Simulation summary

Within ωB97M-V//ωB97X-D3(BJ), gaseous TiCl(OH) (name: chloro(hydroxo)titanium) (remark: not checked against measurements) is found to have an ionisation energy (vertical) of 7.67 eV, an adiabatic ionisation energy of 7.42 eV, a vertical electron affinity EA_v of 0.86 eV, an EA (adiabatic) of 0.92 eV and a negative-ion vertical detachment energy of 0.92 eV.
Within CCSD(T)//ωB97X-D3(BJ), gaseous WCl(OH) (name: chloro(hydroxo)tungsten) (remark: not checked against measurements; a ground state's spin is unsure) is found to have an ionisation energy (vertical) of 7.53 eV, an adiabatic ionisation energy of 7.50 eV, a vertical electron affinity EA_v of 0.66 eV and an EA (adiabatic) of 1.26 eV.
gaseous IrH2 (name: iridium dihydride) was studied in r2SCAN-D4//ωB97X-D3(BJ) (remark: not checked against measurements), where its ionisation energy (vertical) equals 8.84 eV, its adiabatic ionisation energy equals 8.80 eV and its vertical electron affinity EA_v equals 0.90 eV.
Within CCSD(T)//ωB97X-D3(BJ), gaseous SnHCl2 (name: dichlorohydridotin) (remark: not checked against measurements) is found to have an ionisation energy (vertical) of 9.17 eV, an adiabatic ionisation energy of 8.21 eV, a vertical electron affinity EA_v of 2.59 eV, an EA (adiabatic) of 3.28 eV and a negative-ion vertical detachment energy of 3.76 eV.